Calculated properties

1. CrO₆V₂ in P4₂/mnm: HSE06 calculated band gap 0.39 eV
2. Ge₃Mg₂O₈ in C2/m: HSE06 calculated band gap 5.32 eV